{"formula": "monoclinic CaMgNbO₄F", "sg": "C2/c, monoclinic", "xc": "r2SCAN", "electron DOS effective mass [m0]": 0.75, "CB effective density of states at 300 K [cm^-3]": 1.6e+19, "energy distance from the lowest conduction band to the next [eV]": 0.32, "mh* [m0]": 5.5, "hole DOS effective mass [m0]": 12, "effective DOS Nv (T = 300 K) [cm^-3]": 9.9e+20}
{"formula": "hexagonal Na₃Ca₃AlP₄", "sg": "P6₃mc, hexagonal", "xc": "r2SCAN", "electron DOS effective mass [m0]": 0.46, "CB effective density of states at 300 K [cm^-3]": 7.8e+18, "energy distance from the lowest conduction band to the next [eV]": 0.50, "mh* [m0]": 0.60, "hole DOS effective mass [m0]": 0.76, "effective DOS Nv (T = 300 K) [cm^-3]": 1.7e+19}
{"formula": "monoclinic CeCuOTe", "sg": "P2₁/m, monoclinic", "xc": "r2SCAN", "electron DOS effective mass [m0]": 1.4, "CB effective density of states at 300 K [cm^-3]": 4.1e+19, "energy offset of the next same-spin conduction band [eV]": 0.08, "spin splitting between the conduction band edges [eV]": 0.47, "mh* [m0]": 11, "hole DOS effective mass [m0]": 4.6}
{"formula": "monoclinic Fe₂As₂O₇·2H₂O", "sg": "P2₁/c, monoclinic", "xc": "r2SCAN+U", "electron DOS effective mass [m0]": 0.46, "CB effective density of states at 300 K [cm^-3]": 7.9e+18, "energy offset of the next same-spin conduction band [eV]": 0.57, "hole DOS effective mass [m0]": 22, "effective DOS Nv (T = 300 K) [cm^-3]": 2.6e+21, "spacing between the uppermost valence band and the next one of like spin [eV]": 0.00}